β-Si3N4, Nb substituting for Si, charge -1, spin 1, about Cs symmetry, nucleus: Si with 4 N at 1.67 to 1.73 Å, 3.18 Å from the atom with the most spin / HSE (remark: the isotropic part lacks core polarization) / ²⁹Si isotropic hyperfine coupling constant: -16.9 MHz / axial spin-dipolar term b of the ²⁹Si A-tensor (A∥ = a_iso + 2b): -1.18 MHz
ZrC [Fm-3m], In diffusion via vacancies, substituting for Zr, as a complex with a vacant Zr site / r²SCAN / net Bader charge of the In atom in the transition state: 0.48 e / m_In at the TS: 0 μB / relaxation volume at the saddle point: 9.9 Å3 / d_min(In-C) at the TS: 2.34 Å
rutile GeO2 [P42/mnm], Al on Ge's site next to a vacancy of O, in its lowest form at each charge / r²SCAN (remark: not checked against measurements) / lowest eigenvalue of the elastic dipole tensor in charge state +1, with the Fermi level at the VBM (positive for lattice expansion): -5.4 eV / intermediate principal value of the elastic dipole tensor (positive = expansive) for charge state +1, Fermi level at the VBM: 2.9 eV / P_max(q = +1, EF = E_VBM), largest eigenvalue of the elastic dipole tensor (positive = expansion): 8.3 eV
non-crystalline In-Zn oxide of metal composition In:Zn = 5:1, In atom (bonded to 5 O; 3.63 Å from the defect) at an O vacancy holding two H (charge 0; as two H on metals; the missing O was bonded to 3 In; nearest metals In at 2.0 Å, In at 2.3 Å, In at 2.5 Å, Zn at 2.9 Å and In at 3.4 Å) / r²SCAN (remark: such values missed their lab check, which had only other elements; a learned potential made the glass) / ¹¹⁵In nuclear quadrupole coupling constant (C_Q): -112 MHz / electric field gradient asymmetry parameter: 0.71
non-crystalline In-Ga oxide of metal composition In:Ga = 1:2, O atom (bonded to 1 In and 2 Ga; 2.80 Å from the defect) at an O vacancy (charge 0; the missing O was bonded to 2 In and 1 Ga; nearest metals Ga at 1.5 Å, In at 1.8 Å, In at 2.3 Å, Ga at 3.4 Å and Ga at 3.4 Å) / LAK on r2SCAN geometries (remark: such values missed their lab check; a learned potential made the glass) / ¹⁷O C_Q: 5.69 MHz
amorphous In-Ga-Zn-O (In:Ga:Zn = 1:4:1), O atom (bonded to 2 In and 1 Ga; 3.02 Å from the defect) at an O vacancy holding one H (charge +1; as H on metal; the missing O was bonded to 3 Ga; nearest metals Ga at 1.8 Å, Ga at 2.0 Å, Ga at 2.5 Å, Ga at 3.4 Å and In at 3.6 Å) / LAK on r2SCAN geometries (remark: such values missed their lab check; a learned potential made the glass) / ¹⁷O C_Q: 5.42 MHz
rhodium incorporated at one Al lattice site 2.8 Å beneath the RuAl(100) surface (Al-terminated) / RPBE on rescaled rev-vdW-DF2 geometries (remark: the same calculation in rev-vdW-DF2 missed its lab check on pure metals) / Rh_Al defect formation energy with chemical potentials from solid Rh and solid Al: 1.95 eV / segregation energy ΔE_seg referenced to a like site 5.8 Å beneath the surface (negative values favour this site): -0.19 eV
H-terminated Ge(110) (one H per surface Ge atom), etch step (*Ge)(*GeH)2Ge(OH) + H2O(g) + NH3(g) → (*Ge)(*GeH)Ge(OH)2 + *GeH2 + NH3(g) (H2O breaking the Ge-Ge chain bond, with NH3 as the proton's relay), simulation cell of 1.36 nm² / HSE06-D3(BJ)//r2SCAN+rVV10 with a ωB97M-V cluster correction (remark: not checked against measurements) / pre-reaction coadsorption energy of the two molecules (negative values indicate binding): -0.77 eV / net energy change from isolated reactants to isolated products: 0.93 eV / energy change on forming the adsorbed products from the separated reactants: 0.72 eV / desorption energy of the gas-phase product: 0.21 eV
non-crystalline In-Ga oxide of metal composition In:Ga = 2:1, O atom (bonded to 4 In; to 3 In without the defect; 1.92 Å from the defect) at an O vacancy (charge +2; the missing O was bonded to 4 In; nearest metals In at 2.3 Å, In at 2.4 Å, In at 2.5 Å, In at 2.8 Å and In at 3.0 Å) / HSE06 on r2SCAN geometries (remark: such values missed their lab check; a learned potential made the glass) / ¹⁷O C_Q: -3.66 MHz
amorphous SiO2 with 4.1 OH per nm², band of the O-H stretch of hydrogen-bonded OH bonded to Si (the 3rd highest in wavenumber of 3 such; one mode per cell) at the reacting site after the step O-H* + SiMe3(OEt) → O-SiMe2(OEt)* + CH4, 1.5 nm² cell / GGA-PBEsol (remark: not checked against measurements; one small patch, and a learned potential made the glass; the product may have lower forms) / integrated IR absorption intensity per cell, polarised along the surface normal: 140 km/mol
non-crystalline In-Zn oxide of metal composition In:Zn = 1:2, O atom (bonded to 4 Zn; 3.75 Å from the defect) at an O vacancy holding one H (charge +1; as H on metal; the missing O was bonded to 1 In and 3 Zn; nearest metals Zn at 1.7 Å, In at 1.9 Å, Zn at 2.2 Å, Zn at 2.7 Å and In at 3.3 Å) / LAK on r2SCAN geometries (remark: such values missed their lab check; a learned potential made the glass) / ¹⁷O C_Q: 1.78 MHz
the product complex of the gas-phase reaction WF6 + Si(OH)(OSiH3)3 → W(OH)F5 + SiF(OSiH3)3, singlet; second reactant: a molecular model of a lone silanol; surface modeled: silica / r2SCAN-D4//ωB97X-D3(BJ) (remark: not checked against measurements) / enthalpy change from the free reactants at 298 K: -64.1 kJ/mol
bare wurtzite ZnO(10-10), recoil ejection of O from the surface, kick 25° from the outward normal at a random open azimuth to the O atom, which has 3 O-Zn bonds to the surface and is outermost, 1.34 nm² cell at 0 K / r2SCAN molecular dynamics (remark: not checked against measurements; a weaker kick sends it skimming sideways, and might free it in the end; from the kinematics of one elastic head-on hit from behind, so not a sputtering threshold) / min. He ion impact energy for threshold recoil: 12.0 eV / min. Ne ion impact energy for threshold recoil: 7.78 eV / min. Ar ion impact energy for threshold recoil: 9.40 eV / min. Kr ion impact energy for threshold recoil: 14.3 eV / min. Xe ion impact energy for threshold recoil: 19.8 eV / electron energy Ee required to produce the threshold recoil in a head-on elastic collision: 53.2 keV
HBr adsorbed on AlN(10-10) with one NH2 on each top Al and one H on each top N, coverage 1.08 per nm², reacted: split into Br (unbound) and H (on N), 1 Br-H bond opened / rev-vdW-DF2//r2SCAN+rVV10 (remark: not checked against measurements; other products may be lower) / energy of reactive adsorption from the gas phase, negative for exothermic adsorption: -1.54 eV
bare Ru(0001) surface, band of the umbrella of CH3 bonded to N (mixed with the antisymmetric deformation of CH3 bonded to N; 2 modes per cell) at the reacting site before the step NMe2* → MeN=CH2* + H* (earlier: NMe2 is adsorbed alone), in-plane cell area of 1.0 nm² / r2SCAN+rVV10 (remark: such values missed their lab check in r2SCAN+rVV10) / harmonic wavenumber of the lowest mode in the band: 1423 cm⁻¹ / highest harmonic normal-mode frequency within the band: 1449 cm⁻¹
gaseous AlMe2, name: dimethylaluminium / binary-encounter-Bethe (BEB) theory on G0W0 levels//ωB97X-D3(BJ) (remark: not checked against measurements) / electron-impact total ionization cross section (TICS) at 8 eV: 0.147 Å² / electron-impact total ionization cross section (TICS) at 10 eV: 0.575 Å² / electron-impact total ionization cross section (TICS) at 12 eV: 1.18 Å² / electron-impact total ionization cross section (TICS) at 15 eV: 2.48 Å² / electron-impact total ionization cross section (TICS) at 20 eV: 5.05 Å² / electron-impact total ionization cross section (TICS) at 30 eV: 8.22 Å²